Calculated properties

Calculations on NiPd in C2/m, No. 12 with r2SCAN yield a nearest neighbours (Ni–Ni) of 2.46 Å and a nearest neighbours (Ni–Pd) of 2.58 Å. Calculations on GaSbSr<sub>2</sub>Te<sub>5</sub> in Cmc2<sub>1</sub>, No. 36 with r²SCAN+rVV10 yield a nearest neighbours (Ga–Te) of 2.59 Å, a nearest neighbours (Sb–Te) of 2.89 Å and a nearest neighbours (Sr–Te) of 3.33 Å. With r²SCAN+rVV10, we obtain for CsGaTe<sub>2</sub> in C2/c, No. 15 a nearest neighbours (Ga–Te) of 2.60 Å and a nearest neighbours (Cs–Te) of 3.80 Å. Calculations on O<sub>12</sub>Pu<sub>3</sub>Rb<sub>2</sub>Ru in P2, No. 3 with r2SCAN yield a nearest neighbours (Ru–O) of 1.84 Å, a nearest neighbours (Pu–O) of 1.95 Å and a nearest neighbours (Rb–O) of 3.02 Å. Calculations on N<sub>4</sub>Np<sub>2</sub>TaU in P2/m, No. 10 with r2SCAN yield a nearest neighbours (Ta–N) of 2.20 Å, a nearest neighbours (U–N) of 2.34 Å and a nearest neighbours (Np–N) of 2.42 Å. With r2SCAN, we obtain for AgF<sub>6</sub>NaSi in P312, No. 149 a nearest neighbours (Si–F) of 1.70 Å, a nearest neighbours (Ag–F) of 2.39 Å and a nearest neighbours (Na–F) of 2.46 Å. With r2SCAN, we obtain for Al<sub>6</sub>CuRu<sub>5</sub> in Immm, No. 71 a nearest neighbours (Ru–Al) of 2.52 Å and a nearest neighbours (Cu–Al) of 2.64 Å. With r2SCAN, we obtain for Ag<sub>2</sub>AuGaLa<sub>4</sub> in R-3m, No. 166 a nearest neighbours (La–Ag) of 3.23 Å, a nearest neighbours (La–Au) of 3.24 Å and a nearest neighbours (La–Ga) of 3.30 Å. Calculations on GaNbZn<sub>2</sub> in P4/mmm, No. 123 with r2SCAN yield a nearest neighbours (Nb–Ga) of 2.74 Å and a nearest neighbours (Zn–Zn) of 2.74 Å. With r2SCAN, we obtain for VRu3 in P63/mmc a nearest neighbours (V–Ru) of 2.62 Å. With r2SCAN, we obtain for NiPa<sub>2</sub>Si<sub>3</sub> in Pmm2, No. 25 a nearest neighbours (Ni–Si) of 2.23 Å, a nearest neighbours (Si–Si) of 2.33 Å, a nearest neighbours (Pa–Si) of 2.99 Å and a nearest neighbours (Pa–Ni) of 3.00 Å. With r2SCAN, we obtain for CuMgRh<sub>2</sub>Sc<sub>4</sub> in R-3m, No. 166 a nearest neighbours (Sc–Cu) of 2.73 Å, a nearest neighbours (Sc–Rh) of 2.79 Å and a nearest neighbours (Sc–Mg) of 2.90 Å.